rhombohedral ScIn3Se6 [R3m, no. 160] | mBEEF | effective mass of electrons: 0.33 m_e
rhombohedral Cd3ZnSeTe3 [R3m, no. 160], biaxial ε∥ = -2.25%, (10-10) plane | r²SCAN | minimum optical phonon frequency ω_min at the Γ point (imaginary modes negative): 21.28 cm⁻¹
Fr2SnCl4 [I4/mmm] | GGA-PBEsol (remark: without LO-TO splitting) | highest-frequency Γ mode without LO–TO splitting: 188 cm⁻¹
TiSnS4 [P2221] | DFT-LDA | theoretical Eg: 1.39 eV
Li5InO4 [C2/m] | MACE-MPA-0+D3(BJ) (machine-learned potential) (remark: without LO-TO splitting) | highest-frequency Γ mode without LO–TO splitting: 624 cm⁻¹
scheelite-type potassium pertechnetate [I4_1/a, no. 88] | GGA-PBEsol | theoretical direct band gap: 3.434 eV
Ba2PtI [P21/m] | WC | electronic density of states near the Fermi level (within about 0.4 eV): 0.500 states/eV per atom
tetragonal Nb3Ru4Cu [I4/mmm, no. 139], biaxial ε∥ = -3.6%, (001) plane | GGA-PBEsol | strain energy: 42.35 meV per atom | avg. in-plane stress (+ = tension): -11.80 GPa
IrN2 [P21/c], +2.4% uniaxial strain along [010], other dimensions held | GGA-PBEsol | strain energy: 13.42 meV per atom | longitudinal stress in uniaxial tension (+) or compression (−): 19.05 GPa
Na2SnGeCl6 [R3] | PET-MAD-S 1.6 (machine-learned potential) | bulk modulus K: 7 GPa
Ti2Pt [I4/mmm] | GAM | formation energy: -0.56 eV/atom
tetragonal CaIrSn [P4/nmm, no. 129], biaxial ε∥ = +3%, (001) plane | PET-OMat-S (machine-learned potential) | strain energy: 18.48 meV per atom | avg. in-plane stress (+ = tension): 3.881 GPa